Simulation summary

La4Sb3Te (I4/mmm), (001) surface by DFT-r2SCAN (remark: on the La2SbTe side of (001), next to La and Sb, at a higher saddle than the lowest, with the bond at 0.87 Å) => transition-state energy for splitting H2 in r2SCAN 1.31 eV
Ra5ScO6 (C2/m, no. 12), (11-1) surface by DFT-r2SCAN (remark: on (11−1), next to O and Ra, at a higher saddle than the lowest, with the bond at 0.94 Å) => transition-state energy for splitting H2 in r2SCAN 0.25 eV
ZrBeSi (P63/mmc, no. 194), (10-12) surface by DFT-r2SCAN (remark: on (10−12), next to Be and Zr, at a higher saddle than the lowest, with the bond at 1.12 Å) => transition-state energy for splitting H2 in r2SCAN -0.29 eV
HfZrMo4 (F-43m, no. 216), (311) surface by DFT-r2SCAN (remark: on the first side of (311), next to Mo) => transition-state energy for splitting H2 in r2SCAN -0.53 eV
Mg3Ni2Ga (Fd-3m, no. 227), (110) surface by DFT-r2SCAN (remark: on the Mg2Ni2Ga side of (110), next to Ni, at a higher saddle than the lowest, with the bond at 1.10 Å) => transition-state energy for splitting H2 in r2SCAN -0.29 eV